orthorhombic MnMoN2 [Pbcm, #57] | DFT (r2SCAN) | ΔH_f -0.6 eV/atom
NaIn3Se3 [Pnnm] | r2SCAN+rVV10 | ΔH_f -0.8 eV/atom
monoclinic Li2Fe2O3 [C2, #5] | r2SCAN+U+rVV10 | ΔH_f -1.7 eV/atom
monoclinic FeGa(AsO4)2 [C2, #5] | r2SCAN+U | ΔH_f -1.6 eV/atom
Sc3Ti13C8 [R-3m] | DFT (r2SCAN) | ΔH_f -0.7 eV/atom
monoclinic Mg2CrV6O12 [Cc, #9] | hybrid DFT (HSE06) | ΔH_f -2.7 eV/atom
triclinic Mn2Si4O11 [P-1, #2] | r2SCAN+U+rVV10 | ΔH_f -2.7 eV/atom
monoclinic CaBiO(PO4) [P21/c, #14] | DFT (r2SCAN) | ΔH_f -2.5 eV/atom